DFT results

At the DFT (r2SCAN) level, Cd_{In} in InGaBAs3 (Imm2) (on 1 of 5 sublattice sites) (remark: doubtful) shows a total spin moment per cell of 0.481 μB and a largest on-site spin moment of 0.058 μB. At the DFT (r2SCAN) level, Pb substituting for Ga in GaSBr (Pmn21) (1 in 8) shows a total spin moment per cell of 1 μB and a largest on-site spin moment of 0.267 μB. According to r²SCAN+rVV10, Si_{O} (site 1 of 2) in trirutile Ta2VO6 (on 1 of 24 sublattice sites) (remark: not the ground state) has a total spin moment per cell of 10 μB and a largest on-site spin moment of 2.220 μB. According to DFT-PBEsol, Na_{Ge} in GeS2 (I-42d) (on 1 of 10 sublattice sites) has a total spin moment per cell of 1 μB and a largest on-site spin moment of 0.260 μB. At the r²SCAN+D3(BJ) level, I substituting for S in Ag4TeO4S (P213) (1 in 4) shows a total spin moment per cell of 0.997 μB and a largest on-site spin moment of 0.184 μB. At the DFT-PBEsol level, Sb_{Se} (next to 1 Cu and 2 In) in CuIn4AlSe8 (copper indium aluminum selenide) (P-42m) (on 1 of 16 sublattice sites) (remark: doubtful) shows a total spin moment per cell of 0.333 μB and a largest on-site spin moment of 0.075 μB. At the DFT (r2SCAN) level, a neutral N vacancy (site 2 of 3) in InAl2N3 (Cc) (36-atom cell) shows a total spin moment per cell of 1 μB and a largest on-site spin moment of 0.049 μB. According to DFT-PBEsol, Sc_{Ba} (site 2 of 3) in ordered Ba0.75Sr0.25RuO3 (Pm) (on 1 of 6 sublattice sites) (remark: doubtful) has a total spin moment per cell of 11.66 μB. According to DFT (LDA), Te substituting for Ge in B20 RuGe (P213) (1 in 16) (remark: doubtful: a missing or small moment may come from starting with too little spin, or none) has a total spin moment per cell of 0.007 μB and a largest on-site spin moment of 0.001 μB. According to DFT-PBEsol, La_{Au}^{0} in BaLaAuTe3 (barium lanthanum gold telluride) (Cmcm) (calculated in a cell of 36 atoms) (remark: doubtful: the moment doesn't fit the electron count, so bands are partly filled on this k-mesh) has a total spin moment per cell of 1.211 μB and a largest on-site spin moment of 0.240 μB. According to DFT (r2SCAN), N_{S} (site 7 of 7) in MgZn6S7 (magnesium zinc sulfide) (R3m) (on 1 of 21 sublattice sites) (remark: doubtful: the moment doesn't fit the electron count, so bands are partly filled on this k-mesh) has a total spin moment per cell of 0.590 μB and a largest on-site spin moment of 0.202 μB. According to DFT-PBEsol, S_{O} in NiO (nickel oxide) (R-3m) (on 1 of 14 sublattice sites) has a total spin moment per cell of 0.000 μB and a largest on-site spin moment of 1.301 μB. At the DFT-PBEsol level, Sb_{Mg} (4-fold site) in ordered inverse spinel Mg2TiO4 (on 1 of 8 sublattice sites) shows a total spin moment per cell of 1 μB and a largest on-site spin moment of 0.366 μB. At the LDA+U level, Ni_{Re}^{0} in NiRe2O8 (nickel rhenium oxide) (P-3m1) (calculated in a cell of 33 atoms) shows a total spin moment per cell of 7 μB and a largest on-site spin moment of 1.715 μB. At the RS-DDH level, Re substituting for Ni in BaNiO3 (P63mc) (1 in 6) shows a total spin moment per cell of 3 μB and a largest on-site spin moment of 1.492 μB. According to TASK, H_{i}^{0} in YTl2GaI6 (yttrium thallium gallium iodide) (R3) (calculated in a cell of 30 atoms) has a total spin moment per cell of 1 μB and a largest on-site spin moment of 0.386 μB. At the DFT-PBEsol level, W_{Ce} in fluorite CeO2 (on 1 of 16 sublattice sites) shows a total spin moment per cell of 2 μB. According to DFT-PBEsol, V_{S}^{0} (next to 1 Ti and 2 Zr) in a sheet of Zr2TiS6 (zirconium titanium sulfide) (calculated in a cell of 27 atoms) (remark: doubtful: the moment doesn't fit the electron count, so bands are partly filled on this k-mesh) has a total spin moment per cell of 0.999 μB and a largest on-site spin moment of 0.194 μB. At the optB86b-vdW+U level, V_{Mg}^{0} (site 6 of 7) in ordered Mg0.875Zn0.125O (Cm) (calculated in a cell of 32 atoms) shows a total spin moment per cell of 2 μB and a largest on-site spin moment of 0.479 μB. At the DFT (r2SCAN) level, S_{O} (next to 1 Hf and 2 V) in ordered V2Hf0.5Ti0.5O5 (Amm2) (on 1 of 30 sublattice sites) shows a total spin moment per cell of 24 μB and a largest on-site spin moment of 1.632 μB. According to DFT (r2SCAN), V_{Tl}^{0} in LiTl2SbCl6 (C2/m) (calculated in a cell of 30 atoms) has a total spin moment per cell of 1 μB and a largest on-site spin moment of 0.206 μB. At the DFT-PBEsol level, F_{i}^{0} in Mg2CdZn4O7 (magnesium cadmium zinc oxide) (Cm) (calculated in a cell of 28 atoms) (remark: doubtful: the moment doesn't fit the electron count, so bands are partly filled on this k-mesh) shows a total spin moment per cell of 0.807 μB and a largest on-site spin moment of 0.118 μB. According to DFT-PBEsol, a neutral Sb vacancy in Cs2AuSb (Cmcm) (32-atom cell) (remark: doubtful: the moment doesn't fit the electron count, so bands are partly filled on this k-mesh) has a total spin moment per cell of 0.724 μB and a largest on-site spin moment of 0.019 μB. According to r²SCAN+D4, N_{O} in Lu2O3 (lutetium oxide) (R-3c) (on 1 of 18 sublattice sites) has a total spin moment per cell of 1 μB and a largest on-site spin moment of 0.702 μB. According to PBEsol+D3, V_{Al}^{0} in GaAlBN3 (Cc) (calculated in a cell of 36 atoms) has a total spin moment per cell of 2.958 μB and a largest on-site spin moment of 0.264 μB. At the DFT (r2SCAN) level, a neutral Cl vacancy in MnBiS2Cl (Pnma) (40-atom cell) (remark: not the ground state; doubtful: the moment doesn't fit the electron count, so bands are partly filled on this k-mesh) shows a total spin moment per cell of 39.5 μB and a largest on-site spin moment of 4.528 μB. According to HSE06+D3(BJ), Ti substituting for Sc in ScBiSe3 (R3m) (25% Ti) has a total spin moment per cell of 1 μB and a largest on-site spin moment of 0.872 μB. At the DFT-PBEsol level, V_{Sn}^{0} in Cd3SnTe4 (cadmium tin telluride) (I-42m) (calculated in a cell of 32 atoms) (remark: doubtful: the moment doesn't fit the electron count, so bands are partly filled on this k-mesh) shows a total spin moment per cell of 0.500 μB and a largest on-site spin moment of 0.072 μB. According to DFT (r2SCAN), Al_{Mn} in Mg3MnO4 (magnesium manganese oxide) (Cmmm) (on 1 of 8 sublattice sites) (remark: doubtful: the moment doesn't fit the electron count, so bands are partly filled on this k-mesh) has a total spin moment per cell of 5.192 μB and a largest on-site spin moment of 4.337 μB. At the DFT-PBEsol level, Au_{Zn} in Ag2ZnSiO4 (Pc) (on 1 of 4 sublattice sites) (remark: doubtful: the moment doesn't fit the electron count, so bands are partly filled on this k-mesh) shows a total spin moment per cell of 0.801 μB and a largest on-site spin moment of 0.156 μB. At the DFT-PBEsol level, P_{S} (site 1 of 2) in Sc2S3 (scandium sulfide) (C2/c) (on 1 of 30 sublattice sites) shows a total spin moment per cell of 1 μB. At the PBEsol+SOC level, Re substituting for Sr (8-fold site) in SrHfO3 (Cmcm) (1 in 8) (remark: doubtful) shows a total spin moment per cell of 2.795 μB, a largest on-site spin moment of 2.310 μB and a magnitude of the largest atomic orbital magnetic moment of 0.130 μB.